β-Si3N4(0001) with 6.0 NH2/nm² and 6.0 NH/nm², band of the antisymmetric N-H stretch of weakly hydrogen-bonded NH2 bonded to Si (one mode per cell) at the reacting site after the step N-H* + SiMe3Cl → N-SiMe3* + HCl, 1.5 nm² cell
functional: r2SCAN+rVV10
remark: the product may have lower forms
H···C/N H-bond length: 2.44 Å